DFT results

Task: estimate the r²SCAN result for SnPbAuCl$_7$ (P1) (remark: doubtful).
Answer: electron effective mass m* 2.27 m0

Q: What does rVV10 give for ScFBrI (R3m) (remark: doubtful)?
A: The electron effective mass m* is 1.28 m0.